Simulation summary

Compound; Space group; System; Theory; Remark; Result
monoclinic Cu2 Hg1 S1 Se3 Sn1; Cm; Ge_Sn, 1 in every 4 substituted; r²SCAN; -; "lattice constant a 8.158 Å; lattice constant b 8.181 Å; lattice constant c 6.925 Å; mean distance from the doped site to its 4 nearest neighbours 2.390 Å; change in volume per atom -1.518 %"
L10 CoPt; P4/mmm; Lu substituting for Pt, 1 in 16; BLYP; -; "density of states within about 0.4 eV of the Fermi level 1.226 states/eV per atom; spin polarisation near the Fermi level -60.57 %; net spin moment of the cell 33.41 μB; largest spin moment on one atom 1.813 μB"
tetragonal C4 Co1 Hg1 N4 S4; I-4; B_C, 12.5% B doping; r²SCAN; -; "net spin moment of the cell 7 μB; largest spin moment on one atom 2.657 μB"
orthorhombic Ga1 Pd1 Sc1(001) slab; Pnma; 7.5 Å thick layer; HSE06; doubtful: it includes the strain energy of another functional's geometry; surface energy 1.84 J/m²
monoclinic Sb4 Te3; Cm; -; GGA-PBEsol; -; "lattice constant a 14.88 Å; lattice constant b 8.625 Å; lattice constant c 14.38 Å"
tetragonal Ir1 Ni1; I4₁/amd; -; MS-B86bl; -; volume 12.2 Å³ per atom
monoclinic Al2 Cu9 Sc1; C2/m; neutral Oᵢ, pure-element reservoirs, 36-atom supercell; GGA-PBEsol; -; formation energy -2.78 eV
orthorhombic Mg2 O1 S1; Pmmn; P_S, 1 in every 8 substituted; LDA; doubtful: it includes the strain energy of another functional's geometry; substitution energy 3.40 eV
Hf3Zr3C4N2; P-3m1; S substituting for N, 1 in 6; GGA-PBEsol; -; substitution energy 1.48 eV
triclinic Mn2 Rh1 Se4; P1; neutral V_Mn (6-fold site), pure-element reservoirs, 35-atom supercell; PET-OMat-S (machine-learned potential); -; formation energy 0.27 eV
monoclinic ordered Cd₀.₅Hg₀.₅Se; Cm; -; HSE06; -; computed smallest direct gap 0.596 eV
monoclinic Cs1 Hf2 K1 Te4; Pm; -; HISS; -; "density of states within about 0.4 eV of the Fermi level 0.393 states/eV per atom; energy of mixing from KHfTe2 and CsHfTe2 in the R3m structure 10.09 meV/atom"